Computed values

- wurtzite ZnO, Cr_Zn, q = +2, 2 unpaired spins: r2SCAN chromium–oxygen distance for the 4 closest oxygen neighbors 1.80 Å, longitudinal force constant Φ_L(Cr–O) for the 4 O atoms nearest to Cr 15.0 eV/Å²
- cubic Y2O3 [Ia-3], Si on Y's site next to a vacancy of Y, charge -1, spin 1/2, on the Y site with 6 O at a mean 2.28 Å and the Y site with 6 O at a mean 2.28 Å, about C1 symmetry, nucleus: Y with 6 O at 2.24 to 2.33 Å, 4.96 Å from the atom with the most spin: HSE06 (remark: this charge is never the stable one; the isotropic part lacks core polarization) ⁸⁹Y hyperfine A-tensor eigenvalue of smallest magnitude -0.64 MHz, ⁸⁹Y HFC principal value (middle in magnitude) -0.65 MHz, ⁸⁹Y principal hyperfine coupling constant (largest in magnitude) -1.86 MHz
- clean monoclinic ZrO2(-111) substrate after CF adsorption, coverage 0.75 × 10¹⁴ cm⁻², molecular state: HSE06-D3//r²SCAN+rVV10 (remark: not checked against measurements; at best metastable, as a reacted form is lower in r2SCAN+rVV10; a bond of the surface opens) binding energy to the surface (negative if bound) -2.71 eV
- HfZrO4 [Pc], H_i-La_Hf associate, polar orthorhombic phase, Hf and Zr in alternate (001) planes, charge +1, spin 1/2, about C1 symmetry, nucleus: Zr with 7 O at 2.02 to 2.30 Å, 4.01 Å from the atom with the most spin: DD-PBE0 on HSE06 geometries (remark: a lower, rearranged state exists) ⁹¹Zr nuclear quadrupole coupling constant (NQCC) 25.6 MHz, atomic spin population (Voronoi partitioning) 0.008 electrons